DFT results

Mo solute at the Σ7(321)[-111] STGB of fcc Rh, substituting for Rh 2.4 Å from the boundary plane, one solute atom per 0.81 nm² | r2SCAN (remark: this method missed its lab check) | segregation energy from a substitutional site in bulk Rh (negative if bound) 0.20 eV
Ru at the Rh(111)/TiN(111) coincidence interface with Ti-terminated TiN, one solute atom per 1.00 nm², matched at 16:13 surface cells, rotated by 13.9°, TiN strained by -0.4% and -0.4% | PBEsol (remark: not checked against measurements; an idealized interface, with no sites tried inside the TiN) | segregation energy from a substitutional site in bulk Rh (negative if bound) (most stable site) 0.07 eV